| Formula | Symmetry | Case | Method | Remark | Result |
|---|---|---|---|---|---|
| TiAlNb2C4 | C2/m | (010) surface, 7.7 Å film | r2SCAN+SOC | - | γ_surf 3.33 J/m² |
| Ba3Cu2O6 (101) | I4/mmm | 7.7 Å thick film | vdW-DF-cx | - | calculated band gap 0.00 eV |
| Zn4SSe3 | Cm | (010) surface, 3.9 Å film | DFT-PBEsol | - | valence band maximum below the vacuum level 5.86 eV |
| MgZnSi2Sb2As2 | C2 | - | PBEsol+U | - | bulk modulus 58 GPa |
| MgHf2C | P6_3/mmc | neutral missing magnesium atom, vs. pure elements, 32 atoms/cell | PET-MAD-S 1.6 (machine-learned potential) | - | defect formation energy 1.97 eV |
| Fe2Pd9Ni | P4/mmm | neutral missing iron atom, periodic cell with 48 atoms | DFT-PBEsol | - | N(E) within ~0.4 eV of EF 1.155 states/eV per atom; spin polarization near EF -35.09 %; largest single-site spin moment (m_max) 3.297 μ_B |
| Fe5Co3Pt8 | Pm | neutral cobalt-on-iron antisite (site 4 of 5), vs. pure elements, 32 atoms/cell | DFT-r2SCAN | - | defect formation energy 0.37 eV |
| Ir2In3 | - | slab model of the (0001) surface, ~11 Å thick, outermost In replaced by Ga | DFT-PBEsol | - | N(E) within ~0.2 eV of EF 0.510 states/eV per atom |
| TiV2MoN4 | P3m1 | neutral missing nitrogen atom (next to 3 Mo and 3 V), periodic cell with 32 atoms | DFT-PBEsol | - | N(E) within ~0.4 eV of EF 0.510 states/eV per atom |
| ordered Cd0.25Zn0.75Se | I-42m | - | PET-OMat-S (machine-learned potential) | - | atomic volume 25.1 Å³ per atom |
| IrRh (110) | Pmmn | 11.0 Å thick film | DFT-HSE06 | - | calculated band gap 0.00 eV |
| Ni4ZnO5 | Immm | - | DFT-PBEsol | not the ground state | magnetic moment 0.59 μB/atom |
| Sc4SbTe2S2 | C2/m | - | PET-OMat-S (machine-learned potential) | - | bulk modulus 55 GPa |
| Pt7In | Fm-3m | lead substituting for indium, 1/4 substitution | PET-OMAD-S (machine-learned potential) | - | substitution energy E_sub 1.27 eV |
| Ta2W2Mo (10-11) | R-3m | 11.3 Å thick film | MACE-MPA-0 (machine-learned potential) | - | γ_surf 3.61 J/m² |
| CrIrAl2 | Fm-3m | - | PET-OMat-S (machine-learned potential) | - | lowest q = 0 optical phonon frequency ν_opt (minus sign if imaginary) 176.3 cm^-1 |